An interstitial F atom next to a vacancy (F<sub>i</sub>–V<sub>Al</sub>) in aluminum (space group No. 225) was studied in RPBE (remark: not checked against measurements), where its relative formation energy of F (most stable site = 0) equals 0.00 eV.